First-principles data

1. a-SiO₂ with a surface OH coverage of 4.1 per nm², bis(tert-butylimido)bis(dimethylamido)molybdenum adsorbed on a full inhibitor layer of acetic acid (bound by AcOH + OH* → C2H3O2* + H2O; 3.4 per nm²), less one molecule per cell,, 1.45 nm² slab cell, gas phase at 10 Pa: transition-state theory on HSE06-D3(BJ)//r2SCAN+rVV10 (remark: not checked against measurements; one patch of a glass that a learned potential made; the slab has a lower form; with estimated vibrations) log10 of the equilibrium fractional coverage by the intact molecule at 250 °C, ignoring reactions -6.8
2. bare Ru(0001), bis(2,4-dimethylpentadienyl)ruthenium adsorbed on a full inhibitor layer of bis(dimethylamino)dimethylsilane (bound by SiMe2(NMe2)2 → SiC6H17N2* + ½ H2; 1.9 per nm²), less one molecule per cell,, 1.57 nm² cell, gas at 10 Pa: transition-state theory on optB88-vdW//r2SCAN+rVV10 (remark: not checked against measurements; with estimated vibrations) log10 of the equilibrium fractional coverage by the intact molecule at 250 °C, ignoring reactions -10.4